Calculated properties

With r2SCAN, we obtain for Sr2MgIn3Al4 (P-4m2) an average Bader charge of Sr of 1.37 e, an average Bader charge of Mg of 1.41 e, an average Bader charge of In of -1.31 e and an average Bader charge of Al of -0.06 e.
Calculations on Fe4NiPt5 (P4/mmm) with r2SCAN yield a Ni–Pt nearest-neighbor distance of 2.64 Å and a Fe–Pt nearest-neighbor distance of 2.67 Å.
With r2SCAN, we obtain for Y$_{2}$Sc (R3m, No. 160) an interband contribution to ε$_{2}$ at 3 eV of 9.8 and an interband contribution to ε$_{2}$ at 5 eV of 3.5.
With r2SCAN, we obtain for TiTa8Nb2 (C2/m) a calculated band gap of 0.0 eV.
Calculations on Hf$_{4}$CN (I4$_{1}$md, No. 109) with r2SCAN yield a lightness (L*) of 71, a CIELAB a* (+ red, − green) of 1, a CIELAB b* of 6 and a chroma in the CIE L*a*b* colour space of 6.
With r2SCAN+rVV10, we obtain for C$_{16}$H$_{8}$O$_{3}$ (P$\bar{1}$, No. 2) an electron effective mass of 4.10 m₀.
Calculations on Y2CrAuC (P4/mmm) with r2SCAN yield a logarithmic derivative of the magnetic moment with respect to volume of 0.76 and a K of 104 GPa.
With r2SCAN, we obtain for La2YIn (I4/mmm) a NN La–La separation of 3.43 Å and an Y–In nearest-neighbor distance of 3.43 Å.